beta-Ga2Se3 in Cc, neutral H interstitial, 30-atom cell, Se-rich by PET-OMAD-S (machine-learned potential) -> formation energy 0.25 eV
chalcopyrite magnesium silicon nitride in I4̄2d, neutral Si antisite on the N site (SiN), 32-atom supercell, referenced to the pure elements by MACE-MPA-0 (machine-learned potential) -> formation energy 6.95 eV
Li₂HfF₆ (lithium hexafluorohafnate) in P3̄1m, neutral Hf antisite on the Li site (HfLi), 27-atom supercell, referenced to the pure elements by MACE-MPA-0 (machine-learned potential) -> formation energy 5.97 eV
Sb4Se3Te3 in P-1, neutral Se-on-Te antisite (6-fold site), 30-atom cell, from the pure elements by SCAN (remark: doubtful: it includes the strain energy of another functional's geometry) -> formation energy -0.30 eV
SnSi₂CGe₂ in P3m1, neutral Si antisite on the Ge site (SiGe) (next to 4 Si), 24-atom supercell, referenced to the pure elements by PW91 (remark: doubtful: it includes the strain energy of another functional's geometry) -> formation energy -0.16 eV
AlInSc₂N₄ in Cm, neutral vacancy on the Sc sublattice (VSc) (site 2 of 2), 32-atom supercell, referenced to the pure elements by LDA (remark: doubtful: it includes the strain energy of another functional's geometry) -> formation energy 9.71 eV
Hf₂CSn MAX phase, neutral Sn antisite on the Hf site (SnHf), 32-atom supercell, referenced to the pure elements by SCAN (remark: doubtful: it includes the strain energy of another functional's geometry) -> formation energy 4.64 eV
Al₂GaScN₄ in Cm, neutral Sc self-interstitial (Scᵢ), 32-atom supercell, referenced to the pure elements by PET-OMAD-S (machine-learned potential) -> formation energy 3.08 eV
RuTiO₄ in P4̄2₁m, neutral O self-interstitial (Oᵢ), 24-atom supercell, referenced to the pure elements by rSCAN (remark: doubtful: it includes the strain energy of another functional's geometry) -> formation energy 2.06 eV
LuInAsCl, neutral As-on-In antisite in a sheet, 36-atom cell, from the pure elements by MACE-MPA-0 (machine-learned potential) -> formation energy 0.84 eV
ordered GaP₀.₅As₀.₅ in P3m1, neutral vacancy on the As sublattice (VAs), 36-atom supercell, referenced to the pure elements by MACE-MPA-0 (machine-learned potential) -> formation energy 2.64 eV
ordered Hf₀.₅Zr₀.₅O₂ in Cmmm, neutral vacancy on the Zr sublattice (VZr), 24-atom supercell, referenced to the pure elements by PET-OMat-S (machine-learned potential) -> formation energy 16.61 eV